First-principles data

compound, symmetry, method, volume [Å³ per atom]
CdZn5S5Se, P3m1, r2SCAN, 21.0